Computed values

compound; space group; case; method; remark; result
macedonite (lead(II) titanate); -; vanadium on the titanium site, x_V = 25%; r2SCAN; -; net spin moment of the cell 1 μB
CuH6N2Br; C2/c, No. 15; germanium on the nitrogen site, substituted fraction x = 1/12; LDA; doubtful: the moment doesn't fit the electron count, so bands are partly filled on this k-mesh; "net spin moment of the cell 0.539 μB; largest spin moment on one atom 0.104 μB"
In7Te10; R32, No. 155; aluminum on the tellurium site (site 3 of 5), substituted fraction x = 1/20; PBEsol; -; "net spin moment of the cell 1 μB; largest spin moment on one atom 0.264 μB"
AsO2; -; Br substituting for O (site 1 of 3) in a sheet, 1 in 16; LAK; -; "net spin moment of the cell 1 μB; largest spin moment on one atom 0.411 μB"